DFT results

1. MgIn2P2 in P63/mmc, at 300 K: r2SCAN third-order force as a percentage of the second-order force for classical thermal displacements 21, four-phonon share of heat-carrying phonon scattering in per cent 9, Wigner coherence term as a percentage of total κL 8
2. Ga2SrBa2As4 in C2/m, at 300 K: r2SCAN+rVV10 third-order force as a percentage of the second-order force for classical thermal displacements 21, four-phonon share of heat-carrying phonon scattering in per cent 6, Wigner coherence term as a percentage of total κL 6
3. SrCaPb in Pnma, at 300 K: r2SCAN third-order force as a percentage of the second-order force for classical thermal displacements 19, four-phonon share of heat-carrying phonon scattering in per cent 11, Wigner coherence term as a percentage of total κL 4
4. In2Ag2SeS3 in C2, at 300 K: r2SCAN+rVV10 third-order force as a percentage of the second-order force for classical thermal displacements 24, four-phonon share of heat-carrying phonon scattering in per cent 39, Wigner coherence term as a percentage of total κL 23
5. PrB2O4Cl in P-1, at 600 K: r2SCAN third-order force as a percentage of the second-order force for classical thermal displacements 18, four-phonon share of heat-carrying phonon scattering in per cent 20, Wigner coherence term as a percentage of total κL 17
6. Al2MgTeS6 in C2/c, at 600 K: r2SCAN third-order force as a percentage of the second-order force for classical thermal displacements 25, four-phonon share of heat-carrying phonon scattering in per cent 17, Wigner coherence term as a percentage of total κL 22
7. YCuSnSe3 in P21/m, at 300 K: r2SCAN third-order force as a percentage of the second-order force for classical thermal displacements 25, four-phonon share of heat-carrying phonon scattering in per cent 10, Wigner coherence term as a percentage of total κL 14
8. Bi3Ca8Sb3 in C2, at 300 K: r2SCAN+rVV10 third-order force as a percentage of the second-order force for classical thermal displacements 21, four-phonon share of heat-carrying phonon scattering in per cent 6, Wigner coherence term as a percentage of total κL 14
9. VNiMg14O16 in P4/mmm, at 600 K: r2SCAN+U third-order force as a percentage of the second-order force for classical thermal displacements 18, four-phonon share of heat-carrying phonon scattering in per cent 9
10. PtK4As2 in R-3m, at 300 K: r2SCAN+rVV10 third-order force as a percentage of the second-order force for classical thermal displacements 28, four-phonon share of heat-carrying phonon scattering in per cent 13, Wigner coherence term as a percentage of total κL 10
11. TaInBa4O8 in Cmmm, at 600 K: r2SCAN third-order force as a percentage of the second-order force for classical thermal displacements 23, four-phonon share of heat-carrying phonon scattering in per cent 22, Wigner coherence term as a percentage of total κL 28
12. ordered In0.5Ga0.5F3 in R-3, at 600 K: r2SCAN third-order force as a percentage of the second-order force for classical thermal displacements 26, four-phonon share of heat-carrying phonon scattering in per cent 19, Wigner coherence term as a percentage of total κL 15
13. SnIn2Se in I-42d, at 600 K: r2SCAN+rVV10 third-order force as a percentage of the second-order force for classical thermal displacements 30, four-phonon share of heat-carrying phonon scattering in per cent 31, Wigner coherence term as a percentage of total κL 8
14. MgCaBaAs2 in Cmc2_1, at 600 K: r2SCAN+rVV10 third-order force as a percentage of the second-order force for classical thermal displacements 25, four-phonon share of heat-carrying phonon scattering in per cent 12, Wigner coherence term as a percentage of total κL 11
15. W2AgYO8 in C2/m, at 300 K: r2SCAN third-order force as a percentage of the second-order force for classical thermal displacements 14, four-phonon share of heat-carrying phonon scattering in per cent 16, Wigner coherence term as a percentage of total κL 26
16. InSbTe2 in R3m, at 300 K: r2SCAN+rVV10 third-order force as a percentage of the second-order force for classical thermal displacements 26, four-phonon share of heat-carrying phonon scattering in per cent 19, Wigner coherence term as a percentage of total κL 17